Simulation summary

Within r²SCAN, the (100) surface plane of NbAsP (space group C2/m, No. 12) (t_film = 15.8 Å) is found to have a mean distance to the nearest neighbour of 2.459 Å, a distance between the film's outermost nuclei of 14.25 Å and a shortest distance between two atoms of 2.183 Å.
The (11-20) surface plane of TiTaC2 (space group R-3m, No. 166) (t_film = 4.6 Å) was studied in GGA-PBE (remark: doubtful: it includes the strain energy of another functional's geometry), where its surface energy equals 3.67 J/m2.
Silver-site gold (site 1 of 4) in AgAl (space group P3m1, No. 156) (site fraction 1/16) was studied in r²SCAN, where its density of states within about 0.4 eV of the Fermi level equals 0.312 states/eV per atom.
A thin (010)-oriented layer of CoNiSi2 (thickness t ≈ 12 Å (ordered-cell indices)) was studied in GGA-PBEsol, where its density of states within about 0.2 eV of the Fermi level equals 0.489 states/eV per atom.
Si7Ge (space group P-43m, No. 215) was studied in r²SCAN, where its volume equals 20.5 Å³/atom.
The (10-10) surface of anti-CdI2-type Ti2O (space group P-3m1) (7.7 Å film) was studied in GGA-PBEsol, where its mean distance to the nearest neighbour equals 2.036 Å, its distance between the film's outermost nuclei equals 6.387 Å and its shortest distance between two atoms equals 1.977 Å.
MnGa (space group P2_13, No. 198) was studied in GGA-PBEsol, where its formation energy equals -0.02 eV/atom.
The (111) surface of diamond cubic Si (space group Fd-3m) (12.6 Å film, hydrogen-capped) was studied in LDA, where its surface energy relative to the bulk and H2 molecules equals 0.013 J/m².